Computed values

formula; space group; functional; V/N [Å³/atom]
orthorhombic Ba1 Cd1 Na2 Sb2; Pmc21, #26; DFT-PBEsol; 30.4
orthorhombic ordered Sn0.75Ge0.25O2; Cmmm, #65; DFT-PBEsol; 11.5